First-principles data

At the DFT (PBE) level, a neutral nitrogen monovacancy (site 6 of 6) in GaAl2N3 (Cm) (24-atom cell, from the pure elements) shows an E_form of 5.04 eV.
At the rev-vdW-DF2 level, a neutral O interstitial in HgGeSb2Te5 (P3m1) (36-atom cell, from the pure elements) (remark: doubtful) shows an E_form of -0.97 eV.